Simulation summary

DFT (PBEsol) run on tetragonal Hf2LaKO6 [I-42m, tetragonal], (100) surface, 5.7 Å thick film finished: average distance from each atom to its closest neighbor = 2.092 Å, geometric slab thickness excluding atomic radii = 4.711 Å, smallest interatomic separation = 1.925 Å
PBE+D3(BJ) run on trigonal Ga2In2Se3Te [P3m1, trigonal], Si-for-Ga substitution (Si_Ga) (next to 1 In and 3 Se), 1-in-8 replacement (remark: doubtful) finished: total magnetic moment per cell = 0.333 Bohr magnetons, max. atomic spin moment m_s = 0.033 Bohr magnetons